Calculations on the (10-10) surface of yttrium aluminum silicide (YAlSi) in #189 (12.1 Å thin film) with PET-MAD-S 1.6 (machine-learned potential) yield a surface energy σ of 1.2 J/m².
Calculations on the (001) surface of hafnium titanium vanadium nitride (HfTi$_2$V$_2$N$_5$) in #139 (10.6 Å thin film) with WC (remark: doubtful: it includes the strain energy of another functional's geometry) yield a surface energy σ of 1.5 J/m².
Calculations on the (110) surface of intermetallic AgIn$_4$ in #87 (4.9 Å thin film) with optB88-vdW (remark: doubtful: it includes the strain energy of another functional's geometry) yield a surface energy σ of 0.4 J/m².
Calculations on the (010) surface of AgInSeTe in Cc (13.3 Å film) with r²SCAN yield a surface energy σ of 0.3 J/m².
With EAM (force field), we obtain for the (0001) surface of intermetallic Pt$_2$Au in #164 (7.0 Å thin film) a surface energy σ of 1.6 J/m².
Calculations on the (100) surface of AcBr2I in Cmcm (9.6 Å film) with HSE yield a surface energy σ of 0.3 J/m².
Calculations on the (10-10) surface of Cu$_5$Si (pentacopper silicide) in #189 (11.4 Å thin film) with HSE (remark: doubtful: it includes the strain energy of another functional's geometry) yield a surface energy σ of 1.4 J/m².
With PET-OMAD-S (machine-learned potential), we obtain for the (10-10) face of LaScCu₄ in P6/mmm, #191 (thickness t = 11.0 Å) a surface energy σ of 1.4 J/m².
Calculations on the (110) surface of intermetallic Zr$_2$ZnIn in #47 (9.9 Å thin film) with PET-OMAD-S (machine-learned potential) yield a surface energy σ of 1.5 J/m².
With PBEsol+D3, we obtain for the (010) surface of intermetallic SrCaAuZn in #38 (4.3 Å thin film) (remark: doubtful: it includes the strain energy of another functional's geometry) a surface energy σ of 0.9 J/m².
With DFT-LDA, we obtain for the (11-20) surface of KICl$_2$ (potassium dichloroiodate) in #194 (5.0 Å thin film) a surface energy σ of 0.2 J/m².
With AM05, we obtain for the (10-10) surface of intermetallic Ti$_3$Ru$_2$Sn$_3$ in #189 (18.8 Å thin film) (remark: doubtful: it includes the strain energy of another functional's geometry) a surface energy σ of 1.9 J/m².
Calculations on the (100) surface of Cs$_2$HgClBr$_3$ in #71 (10.9 Å thin film) with HSE yield a surface energy σ of 0.1 J/m².
With GAM, we obtain for the (100) surface of rubidium nickel hydride (Rb$_2$NiH$_4$) in #139 (11.7 Å thin film) a surface energy σ of 0.2 J/m².
Calculations on the (001) surface of CuP2 in P21/c (10.3 Å film) with r²SCAN yield a surface energy σ of 1.4 J/m².
Calculations on the (001) surface of Li$_2$O (lithium oxide) in #136 (4.6 Å thin film) with optB88-vdW (remark: doubtful: it includes the strain energy of another functional's geometry) yield a surface energy σ of 1.4 J/m².
Calculations on the (001) surface of Sr3SeTe2 in Immm (13.8 Å film) with r²SCAN yield a surface energy σ of 0.6 J/m².
With GGA-PBEsol, we obtain for the (010) surface of zirconium cobalt germanide (ZrCoGe) in #62 (3.9 Å thin film) a surface energy σ of 2.2 J/m².
With SCAN+rVV10, we obtain for the (100) surface of Cd$_2$SeTe in #129 (8.3 Å thin film) (remark: doubtful: it includes the strain energy of another functional's geometry) a surface energy σ of 0.2 J/m².
With HSE, we obtain for the (100) surface of intermetallic Au$_4$CuGa in #65 (8.3 Å thin film) (remark: doubtful: it includes the strain energy of another functional's geometry) a surface energy σ of 0.9 J/m².
Calculations on the (100) surface of Rb$_2$MgHF$_3$ in #71 (6.1 Å thin film) with r²SCAN yield a surface energy σ of 0.4 J/m².
With r²SCAN, we obtain for the (010) surface of intermetallic Ca$_3$Pt$_2$Au in #65 (14.7 Å thin film) a surface energy σ of 0.8 J/m².
Calculations on the (10-10) surface of C14 Mg$_2$Lu in #194 (5.1 Å thin film) with HSE (remark: doubtful: it includes the strain energy of another functional's geometry) yield a surface energy σ of 1.0 J/m².
With r²SCAN, we obtain for the (001) surface of niobium molybdenum silicide (NbMoSi) in #62 (4.0 Å thin film) a surface energy σ of 2.6 J/m².